[r2SCAN] monoclinic Ba4SiGeTe4Se4 (space group Pm) (remark: without LO-TO splitting): highest zone-center phonon = 407 cm-1
[PBEsol+SOC] tetragonal ditantalum silicide (space group I4/mcm): density of states within about 0.2 eV of the Fermi level = 0.442 states/eV per atom